DFT results

* tetragonal lutetium molybdenum oxide (Lu$_2$MoO$_6$) (I4$_1$/acd): r2SCAN shifted to the HSE06 gap refractive index at 589 nm (E ⊥ c) 2.21, refractive index along the c axis at 589 nm 2.31
* Cs2AmO4 (I4/mmm): r2SCAN shifted to the HSE06 gap refractive index at 589 nm (E ⊥ c) 2.74, refractive index along the c axis at 589 nm 2.25
* monoclinic CaC$_2$O$_4$ (calcium oxalate) (C2/m): r2SCAN shifted to the HSE06 gap n$_b$(589 nm) 1.44, refractive index (589 nm, 3° from c) 1.53, n(589 nm) nearly ⊥ bc 1.62
* orthorhombic YSBr (Pmmn): r2SCAN+rVV10 shifted to the HSE06 gap index of refraction for a-polarized light (589 nm) 2.20, n$_b$(589 nm) 2.24, refractive index along the c axis at 589 nm 2.10